DFT results

Q: What does DFT (r2SCAN) give for a (10-11) slab of iridium (Ir) [P63/mmc] (terminated by a half layer of Ir over Ir and Ir)?
A: The surface energy γ is 2.75 J m⁻².